Calculated properties

Calculations on CaHfTiPt2 (I-4m2) with GGA-PBEsol yield a volume per atom of 21.0 Å3/atom.
Calculations on Cd2Zn3S3Se2 (Imm2) with LDA yield a volume per atom of 22.1 Å3/atom.
Calculations on YSc3O8 (Cm) (+1.6% biaxial strain in the (010) plane, other dimensions held) with r²SCAN yield an elastic strain energy of 7.200 meV/atom and a mean biaxial stress (tension positive) of 6.263 GPa.
With PET-OMAD-S (machine-learned potential), we obtain for Sr2PtAgN (P4/mmm) an E_f of -0.52 eV/atom.
With r²SCAN-L, we obtain for B2NP (Pmn21) an effective mass of electrons of 0.67 m0.
With r²SCAN, we obtain for Ti2NbMo3N6 (R3) an a of 4.960 Å, a cell length c of 16.88 Å, a mass per unit volume of 7.767 g/cm^3 and an average nearest-neighbor distance of 2.144 Å.
Calculations on Ti3AuN2 (P63/mmc) with GGA-PBEsol yield a calculated E_gap of 0.00 eV.
With GGA-PBEsol, we obtain for Co6ZnGaPb4 (P6/mmm) a volume per atom of 16.8 Å3/atom.